Simulation summary

formula & symmetry & case & measured & method & remark & effective mass of electrons [m0] \\
\hline
ordered Sn0.5Si0.5O2 & No. 216 & - & - & PBEsol+U & - & 0.48 \\
Br2P2Y2Zn & No. 160 & same cell size and shape as Y2CdP2Br2 & - & TPSS & - & 0.23 \\
aluminum orthoniobate & No. 115 & - & - & DFT-PBE & doubtful & 0.71 \\
BaTiO3 & Amm2 & +1.5% biaxial strain in the (010) plane, other dimensions held & unstrained BaTiO3 (P4mm): electron mass = 6.5 m_e & DFT-PBEsol & - & 0.76 \\
BiKO6Zr2 & No. 123 & - & - & SCAN & - & 0.46 \\
BiLi2NbO6 & No. 146 & uniaxial [0001] strain of +2%, laterally clamped & - & DFT (LDA) & - & 0.61 \\
Ba2O9SrTi3 & No. 8 & biaxial ε∥ = +0.5%, (001) plane & - & PBE+U & doubtful & 0.70 \\
ordered RuGe0.75Si0.25 & No. 146 & - & - & SCAN & doubtful: the gap is so narrow that the bands may be inverted & 1.33 \\
wurtzite aluminium nitride & - & - & - & DFT-PBEsol & - & 0.30 \\
O6TeW & No. 123 & - & - & DFT-PBEsol & - & 0.25 \\
ordered Sc0.5In0.5N & No. 166 & - & - & DFT-r2SCAN & - & 0.47 \\
S8Sn3Zr & No. 166 & -1% [0001] uniaxial strain & - & DFT-PBE & - & 0.47 \\